Simulation summary

With PBEsol, we obtain for interstitial B (B(i)) in tetragonal germanium dioxide (in the lowest-energy configuration along its migration path) (remark: not checked against measurements) an Ω_rel for q = +3 with E_F at the valence-band maximum of 9.5 Å3 and an Ω_rel for q = +3 with E_F at the conduction-band minimum of 34.2 Å3.

With DD-r2SCAN, we obtain for the Cu–Zn complex (Cu(i)–Zn(Si)) in silicon (ground-state structure at each charge state q) a relaxation volume in charge state 0 of 7.1 Å3, a min. slope of formation energy vs. (001) biaxial tensile strain across orientational variants of the defect, charge 0 of -80 meV/%, a biaxial strain coefficient of the defect formation energy ((001) plane, tensile positive), highest value over all orientations, charge state 0 of -43 meV/%, a strain derivative of the defect formation energy for uniaxial stress along [110] (tensile strain positive), charge state 0, minimum over defect orientations of -55 meV/% and a strain sensitivity of the defect formation energy under [110] uniaxial tensile stress, signed maximum over orientations (q = 0) of 15 meV/%.

With DD-r2SCAN, we obtain for Ru on Al's site in alpha-Al2O3 (R-3c) (in its lowest form at each charge) (remark: not checked against measurements) an Ω_rel for q = +1 with E_F at the valence-band maximum of 6.0 Å3 and an Ω_rel for q = +1 with E_F at the conduction-band minimum of 14.0 Å3.

With r2SCAN, we obtain for substitutional Bi (Bi(Rh)) in rhodium (#225) an Ω_rel (supercell size: 216 sites) of 9.3 Å3, a nearest defect atom–Rh distance of 2.76 Å and a QTAIM charge of the Bi defect atom of 0.68 e.

With RPBE, we obtain for substitutional Mn (Mn(Cu)) in copper (remark: the same calculation in PBEsol missed its lab check) a defect relaxation volume of 2.9 Å3, a biaxial strain coefficient of the formation energy, (111) plane, tensile strain positive of -29 meV/% and a strain coefficient of the formation energy for uniaxial stress along [100], tension positive of -4 meV/%.

Calculations on interstitial Ge (Ge(i)) in 4H-silicon carbide (#186) (in the lowest-energy configuration along its migration path) with DD-r2SCAN (remark: a rival form or path lies close; not checked against measurements) yield an Ω_rel for q = +2 with E_F at the valence-band maximum of 14.2 Å3 and an Ω_rel for q = +2 with E_F at the conduction-band minimum of 15.2 Å3.

With r2SCAN, we obtain for a Cl dopant on a Si site (Cl(Si)) in zirconium disilicide (#63) (4c silicon site, first neighbor another silicon atom 2.60 Å away) an Ω_rel (supercell size: 216 sites) of 9.3 Å3, a nearest defect atom–Si distance of 2.81 Å and a QTAIM charge of the Cl defect atom of -0.75 e.

With DD-r2SCAN, we obtain for the vacancy–Al complex (V(N)–Al(Si)) in β-silicon nitride (#176) (ground-state structure at each charge state q) (remark: not checked against measurements) an Ω_rel for q = -1 with E_F at the valence-band maximum of 1.9 Å3 and an Ω_rel for q = -1 with E_F at the conduction-band minimum of -0.4 Å3.

Calculations on interstitial H (H(i)) in germanium (ground-state structure at each charge state q) with HSE06 yield an Ω_rel for q = +1 with E_F at the valence-band maximum of 12.5 Å3, an Ω_rel for q = +1 with E_F at the conduction-band minimum of 20.7 Å3, a formation energy shift per percent of tensile biaxial (001) strain, q = +1, at E_F = E_V of -74 meV/%, a minimum ∂E_form/∂ε over orientations, uniaxial tension along [110] with lateral relaxation, charge state +1, Fermi level at E_v of -50 meV/% and an upper limit over orientations of the formation energy vs. tensile strain slope, uniaxial stress along [110], charge +1, Fermi energy at the valence band edge of -22 meV/%.

With r2SCAN, we obtain for a Ga dopant on a Zr site (Ga(Zr)) in monoclinic zirconia (ground-state structure at each charge state q) (remark: not checked against measurements) an Ω_rel for q = -1 with E_F at the valence-band maximum of -1.1 Å3, an Ω_rel for q = -1 with E_F at the conduction-band minimum of -1.2 Å3, a formation energy shift per percent of tensile biaxial (001) strain, q = -1, at E_F = E_V of 94 meV/% and a strain derivative of the defect formation energy under uniaxial tension along [100], charge state -1, Fermi level at the VBM of -24 meV/%.

Calculations on the Mo vacancy at the coherent twin boundary on (112) in molybdenum (#229) with r2SCAN yield a relaxation volume far from the fault of -5.8 Å3.

Calculations on F on O's site next to F on O's site in HfZrO4 (Pc) (an ordered alloy, in its lowest form at each charge) with DD-r2SCAN (remark: the pair may not be bound; not checked against measurements) yield an Ω_rel for q = +2 with E_F at the valence-band maximum of 1.2 Å3, an Ω_rel for q = +2 with E_F at the conduction-band minimum of 5.5 Å3, a formation energy shift per percent of tensile biaxial (001) strain, q = +2, at E_F = E_V of -26 meV/% and a strain derivative of the defect formation energy under uniaxial tension along [100], charge state +2, Fermi level at the VBM of -52 meV/%.